Calculated properties

r2SCAN run on β-GaSe (#194), temperature: 600, carriers: electrons, doping: 19 finished: n-type power factor anisotropy at 600 K (AMSET, best-axis peak over worst-axis value at the same doping) = 1.4, peak n-type ZT at 600 K with an assumed lattice thermal conductivity = 1.05, CBM deformation potential E_def = 3.1 eV, clamped-ion permittivity ε∞ used for AMSET transport calculations = 6.8
r2SCAN run on AgCd2GaSe2S2 (Cm), temperature: 600, carriers: electrons, doping: 19 finished: n-type power factor anisotropy at 600 K (AMSET, best-axis peak over worst-axis value at the same doping) = 2.1, peak n-type ZT at 600 K with an assumed lattice thermal conductivity = 0.17, CBM deformation potential E_def = 3.8 eV, clamped-ion permittivity ε∞ used for AMSET transport calculations = 6.9
r2SCAN run on CaAg2GeS4 (P-42m), temperature: 600, carriers: electrons, doping: 19 finished: n-type power factor anisotropy at 600 K (AMSET, best-axis peak over worst-axis value at the same doping) = 1.0, peak n-type ZT at 600 K with an assumed lattice thermal conductivity = 0.31, CBM deformation potential E_def = 3.0 eV, clamped-ion permittivity ε∞ used for AMSET transport calculations = 5.7, DC dielectric constant specified in the AMSET settings = 8.5, effective polar optical phonon energy ħω_po = 35 meV
r2SCAN run on ZnIn2SnP4 (#82), temperature: 600, carriers: electrons, doping: 19 finished: n-type power factor anisotropy at 600 K (AMSET, best-axis peak over worst-axis value at the same doping) = 1.3, peak n-type ZT at 600 K with an assumed lattice thermal conductivity = 0.46, CBM deformation potential E_def = 6.2 eV, clamped-ion permittivity ε∞ used for AMSET transport calculations = 10.1